PBEsol ΔSCF on HSE06 geometries gives an O atom (bonded to 2 Ge at 1.77 to 1.80 Å with an angle of 134°; 3.5 Å from the defect's centre; 0.3 Å into the Ge from the interface) at a Ge dangling bond (backed by three Ge) (charge -1; 2.0 Å into the Ge from the interface) in a stack of Ge(001) with an overlayer of GeO₂ (model 2) (remark: atoms' shifts narrowly missed their lab check; one small model of the interface) a core-level O 1s binding-energy shift (relative to the same atom without the defect) of -0.34 eV, an initial-state part of the O 1s shift (relative to the same atom without the defect) of -0.30 eV and a final-state (screening) part of the O 1s shift (relative to the same atom without the defect) of -0.04 eV.
r2SCAN ΔSCF on r2SCAN+rVV10 geometries predicts that an O atom (bonded to C; one of 5 alike) of intact adsorbed Cr(CO)6 on bare NiSi(010), in the setting Pnma, whose b is the shortest axis (coverage 0.89 per nm²) (remark: not checked against measurements; the thin slab distorts; the surface is metastable, as it has a lower form; at best metastable, as a reacted form is lower) has a core-level O 1s binding-energy shift (relative to O bonded to C in gaseous Cr(CO)6, after adding the adsorbate-free surface's work function) of -2.39 eV, an initial-state part of the O 1s shift (relative to O bonded to C in gaseous Cr(CO)6, after adding the adsorbate-free surface's work function) of -0.54 eV and a final-state (screening) part of the O 1s shift (relative to O bonded to C in gaseous Cr(CO)6, after adding the adsorbate-free surface's work function) of -1.85 eV.
LAK ΔSCF on r2SCAN geometries gives an O atom (neighbours Ga at 1.79 Å (which has 4 O), Ga at 1.82 Å (5 O)) in amorphous Ga2O3 (defect-free, quenched sample 6) (remark: not checked against measurements; a learned potential made the glass) a core-level O 1s binding-energy shift (relative to its element's mean in the defect-free film) of -0.82 eV.
PBEsol ΔSCF on HSE06 geometries gives an O atom (bonded to 3 Al at 1.78 to 1.94 Å; 2.2 Å from the defect's centre; 5.3 Å into the amorphous Al2O3 from the other interface) at an O vacancy (charge +2; 5.2 Å into the amorphous Al2O3 from the interface) in a stack of Al₂O₃ on In₃GaZn₂O₈ (both amorphous) (remark: atoms' shifts narrowly missed their lab check; one small model of the interface; includes a wider rearrangement of the stack) a core-level O 1s binding-energy shift (relative to the mean line inside the amorphous Al2O3 without the defect) of 1.05 eV, an initial-state part of the O 1s shift (relative to the mean line inside the amorphous Al2O3 without the defect) of 1.09 eV and a final-state (screening) part of the O 1s shift (relative to the mean line inside the amorphous Al2O3 without the defect) of -0.04 eV.
LAK ΔSCF on r2SCAN geometries gives an O atom (neighbours Zn at 1.92 Å (which has 5 O), In at 2.14 Å (5 O), In at 2.28 Å (6 O), In at 2.44 Å (5 O)) in amorphous In-Ga-Zn oxide (In:Ga:Zn = 3:2:1) (defect-free, quenched sample 4) (remark: not checked against measurements; a learned potential made the glass) a core-level O 1s binding-energy shift (relative to its element's mean in the defect-free film) of -0.37 eV.
LAK ΔSCF on r2SCAN geometries gives an O atom (of a hydroxyl; neighbours Zn at 1.95 Å (which has 3 O), Zn at 2.00 Å (4 O), Zn at 2.22 Å (5 O); H at 0.976 Å; 0.98 Å from the defect) at interstitial H (charge -1; as a hydroxyl; nearest metals Zn at 2.4 Å, Ga at 2.4 Å, Zn at 2.5 Å, Zn at 2.6 Å and Ga at 2.6 Å) in amorphous InGaZnO_x (In/Ga/Zn molar ratio 1/3/6) (remark: a learned potential made the glass; metals trap two of the electrons, and in HSE06 such forms are almost never as stable as charge +1; includes a lasting rearrangement of the glass; without the cell's charged background, about 0.2 eV higher per unit of positive charge) a core-level O 1s binding-energy shift (relative to its element's mean in the defect-free film) of 0.67 eV.
HSE06 ΔSCF on r2SCAN+rVV10 geometries predicts that an O atom (in a molecule with no bond to the surface; bonded to C and Si; accepting an H bond from O; one of 2 alike) of intact adsorbed SiHMe(OEt)2 on α-cristobalite SiO2(101) with 4.9 single silanols per nm² (coverage 0.61 per nm²) (remark: not checked against measurements) has a core-level O 1s binding-energy shift (relative to O bonded to C and Si in gaseous SiHMe(OEt)2) of 0.57 eV.
HSE06 ΔSCF on r2SCAN geometries gives an O atom (of a hydroxyl; neighbours Ga at 1.85 Å (which has 4 O), Zn at 2.12 Å (4 O); H at 0.982 Å; 0.98 Å from the defect) at interstitial H (charge +1; as a hydroxyl; nearest metals Ga at 2.3 Å, Zn at 2.4 Å, Zn at 2.8 Å, Ga at 3.0 Å and Ga at 3.3 Å) in amorphous gallium zinc oxide with an atomic Ga:Zn ratio of 5:1 (remark: a learned potential made the glass; without the cell's charged background, about 0.2 eV higher per unit of positive charge) a core-level O 1s binding-energy shift (relative to its element's mean in the defect-free film) of 1.12 eV.
HSE06 ΔSCF on r2SCAN+rVV10 geometries gives an O atom (in C6H15O3Ti; bonded to C and Ti, and to Ga of the surface) of the adsorbed product of the step O-Ti(OiPr)3* + H2O → O-Ti(OH)(OiPr)2* + iPrOH (earlier: Ti(OiPr)4 binds at O-H and loses OiPr as iPrOH) on non-crystalline InGaZnO₄ carrying 6.9 OH per nm² of surface (areal coverage of 0.86 per square nanometer) (remark: not checked against measurements; one small patch, and a learned potential made the glass; the surface is metastable, as it has a lower form; the product may have lower forms) a core-level O 1s binding-energy shift (relative to O bonded to C and Ti in gaseous Ti(OiPr)4) of 0.24 eV.
r2SCAN ΔSCF on HSE06 geometries predicts that an O atom (bonded to 4 Al at 1.81 to 2.13 Å; 2.3 Å from the defect's centre; 5.0 Å into the amorphous Al2O3 from the interface at the Si face (0001) of 4H-SiC) at an O vacancy (charge 0; 5.3 Å into the amorphous Al2O3 from the interface at the C face (000-1) of 4H-SiC) in a stack of Al₂O₃/4H-SiC(0001) (remark: atoms' shifts narrowly missed their lab check; one small model of the interface; not converged with the cell's size) has a core-level O 1s binding-energy shift (relative to the same atom without the defect) of 0.12 eV.
r2SCAN ΔSCF predicts that an O atom (neighbours Zn at 1.87 Å (which has 3 O), Zn at 1.94 Å (4 O), Zn at 1.94 Å (5 O); 3.26 Å from the defect) at an O vacancy holding one H (charge -1; as H on metal; the missing O was bonded to 2 In and 2 Zn; nearest metals Zn at 1.7 Å, Zn at 2.0 Å, In at 2.1 Å, In at 2.1 Å and In at 3.1 Å) in amorphous In-Ga-Zn oxide (In:Ga:Zn = 1:1:2) (remark: not checked against measurements; a learned potential made the glass; it may ionize in a larger cell; metals trap two of the electrons, and in HSE06 such forms are almost never as stable as charge +1; without the cell's charged background, about 0.2 eV higher per unit of positive charge) has a core-level O 1s binding-energy shift (relative to its element's mean in the defect-free film) of -1.05 eV.
PBEsol ΔSCF on r2SCAN geometries predicts that an added O atom (bonded to 4 Ti at 1.90 to 2.01 Å; 2.6 Å into the electrode from the electrode's outer plane that the polarization points towards) at interstitial O (2.6 Å into the electrode from the electrode's outer plane that the polarization points towards) in a stack of TiN(111)–Hf₀.₅Zr₀.₅O₂–TiN(111) sandwich structure with Hf₀.₅Zr₀.₅O₂ in the orthorhombic phase (remark: atoms' shifts narrowly missed their lab check; one small model of the interface; a lower structure may be missing; the stack's own moments are left out; the shift's zero is unsure by a few tenths of an eV; includes this model's interface dipole) has a core-level O 1s binding-energy shift (relative to the mean line 3 to 5.5 Å from the metal in the orthorhombic Hf0.5Zr0.5O2 without the defect) of -1.09 eV, an initial-state part of the O 1s shift (relative to the mean line 3 to 5.5 Å from the metal in the orthorhombic Hf0.5Zr0.5O2 without the defect) of -0.48 eV and a final-state (screening) part of the O 1s shift (relative to the mean line 3 to 5.5 Å from the metal in the orthorhombic Hf0.5Zr0.5O2 without the defect) of -0.61 eV.
PBEsol ΔSCF on r2SCAN geometries gives an O atom (bonded to 1 Al at 1.83 Å and 2 Hf at 2.02 to 2.19 Å; bonded to the added Al; 1.9 Å into the monoclinic HfO2(010) from the electrode's outer plane) at Al on Ti's site (in the electrode's outer plane) in a stack of m-HfO₂(010) with TiN(001) top and bottom electrodes and 7.5 additional O atoms per nm² (remark: atoms' shifts narrowly missed their lab check; one small model of the interface) a core-level O 1s binding-energy shift (relative to the same atom without the defect) of 0.12 eV, an initial-state part of the O 1s shift (relative to the same atom without the defect) of -0.37 eV and a final-state (screening) part of the O 1s shift (relative to the same atom without the defect) of 0.49 eV.
HSE06 ΔSCF on r2SCAN geometries predicts that an O atom (of a hydroxyl; neighbours Ga at 1.91 Å (which has 5 O), Zn at 2.00 Å (4 O), Zn at 2.10 Å (5 O); H at 1.102 Å; 1.1 Å from the defect) at interstitial H (charge -1; as a hydroxyl; nearest metals Ga at 2.3 Å, Zn at 2.4 Å, In at 2.7 Å, Zn at 2.8 Å and In at 2.9 Å) in amorphous In-Ga-Zn oxide (In:Ga:Zn = 5:1:3) (remark: a learned potential made the glass; it may ionize in a larger cell; metals trap two of the electrons, and in HSE06 such forms are almost never as stable as charge +1; includes a lasting rearrangement of the glass; without the cell's charged background, about 0.2 eV higher per unit of positive charge) has a core-level O 1s binding-energy shift (relative to its element's mean in the defect-free film) of 0.69 eV.
PBEsol ΔSCF on HSE06 geometries gives an O atom (bonded to 2 Si at 1.61 to 1.62 Å with an angle of 141°; 2.0 Å from the defect's centre; 1.8 Å into the amorphous SiO2 from the interface) at a Si dangling bond (backed by two O and one Si) with added F (charge 0; 1.7 Å into the amorphous SiO2 from the interface) in a stack of SiO2 on Si(110) (remark: atoms' shifts narrowly missed their lab check; one small model of the interface) a core-level O 1s binding-energy shift (relative to the same atom without the defect) of 0.18 eV, an initial-state part of the O 1s shift (relative to the same atom without the defect) of 0.13 eV and a final-state (screening) part of the O 1s shift (relative to the same atom without the defect) of 0.05 eV.
PBEsol ΔSCF on HSE06 geometries gives an O atom (bonded to 1 Ga at 1.82 Å, 1 Hf at 2.01 Å and 1 In at 2.19 Å; 2.2 Å from the defect's centre; 0.9 Å into the amorphous InGaZnO4 from the interface) at an O vacancy (charge 0; 0.9 Å into the amorphous InGaZnO4 from the interface) in a stack of HfO₂ on InGaZnO₄ (both amorphous) (remark: atoms' shifts narrowly missed their lab check; one small model of the interface) a core-level O 1s binding-energy shift (relative to the same atom without the defect) of -0.30 eV, an initial-state part of the O 1s shift (relative to the same atom without the defect) of -0.20 eV and a final-state (screening) part of the O 1s shift (relative to the same atom without the defect) of -0.10 eV.